Computed values

Formula & System & Theory & Remark & Result \\
\hline
α-cristobalite SiO2(101) with a single-silanol density of 4.9 nm⁻² & band of the O-H stretch of OH bonded to Si (one mode per cell) at the reacting site after the step O-H* + Mo(NtBu)2(NMe2)2 → O-Mo(NtBu)2(NMe2)* + HNMe2, lateral cell size 1.6 nm² & DFT (PBEsol) & the product may have lower forms & mean bond distance of the stretching bonds 0.977 angstrom \\
H/Si(001)-(2×1) (fully covered apart from the reacting sites) & band of the antisymmetric Si-H stretch of SiH3 bonded to Ge (2 modes per cell) at the reacting site after the step SiH3CH3(g) → SiH3* + CH3* (at neighbouring atoms of two dimers in one row (bare Ge and bare Ge)), lateral cell size 2.4 nm² & DFT (PBEsol) & the product may have lower forms & mean bond distance of the stretching bonds 1.500 angstrom \\
hydroxylated (-111) face of monoclinic-phase HfO2 with singly coordinated OH at 2.3 nm⁻² and bridging OH at 2.3 nm⁻² & band of the antisymmetric C-H stretch of CH3 bonded to O (6 modes per cell) at the reacting site after the step O-H* + Hf(OMe)4 → O-Hf(OMe)3* + MeOH, lateral cell size 1.3 nm² & DFT (PBEsol) & the product may have lower forms & mean bond distance of the stretching bonds 1.106 angstrom \\
otherwise H-covered Ge(110) & band of the antisymmetric Si-Cl stretch of Cl bonded to Si (one mode per cell) at the reacting site after the step SiH2Cl2(g) → SiHCl2* + H* (at two bonded surface atoms (bare Ge and bare Ge)), 1.4 nm² cell & DFT (PBEsol) & the product may have lower forms & mean bond distance of the stretching bonds 2.063 angstrom \\
(0001) face of beta-Si3N4 carrying 6.0 NH2 sites and 6.0 NH sites per nm² & band of the symmetric N-H stretch of weakly hydrogen-bonded NH2 bonded to Si (4 modes per cell) at the reacting site after the step N-H* + MoF6 → N-MoF5* + HF, lateral cell size 1.5 nm² & r²SCAN+rVV10 & the product may have lower forms & mean bond distance of the stretching bonds 1.012 angstrom; longitudinal Cartesian force constant between the bonded atoms 41.8 eV/Å²; hydrogen-bond length from H to F or N 2.41 Å \\
Pt(111), with a quarter layer of O in fcc hollows (2×2) & band of the symmetric Pt-O stretch of O bonded to three Pt (4 modes per cell), 1.1 nm² cell & rev-vdW-DF2 & - & mean bond distance of the stretching bonds 2.036 angstrom \\
hydroxylated α-Al2O3(0001), with 15.3 bridging OH per nm² & band of the Mo-O stretch of O bonded to Al and Mo (mixed with the bend of OH bonded to two Al; one mode per cell) at the reacting site after the step O-H* + MoCl5 → O-MoCl4* + HCl, 1.4 nm² cell & DFT (PBEsol) & the product may have lower forms & mean bond distance of the stretching bonds 1.711 angstrom \\
hydroxylated β-Ga2O3(010) surface with 5.8 terminal and 5.8 bridging OH groups per nm² & band of the O-H stretch of hydrogen-bonded OH bonded to two Ga (the 4th highest in wavenumber of 4 such; 2 modes per cell), lateral cell size 1.4 nm² & r²SCAN+rVV10 & - & mean bond distance of the stretching bonds 1.008 angstrom; d(H···O) 1.65 angstrom \\
bare Ru(0001) & band of the antisymmetric Mo-O stretch of O bonded to Mo and Ru (one mode per cell) at the reacting site after the step MoO2Cl2 → MoO2Cl* + Cl*, 1.0 nm² cell & rev-vdW-DF2 & the product may have lower forms & mean bond distance of the stretching bonds 1.789 angstrom \\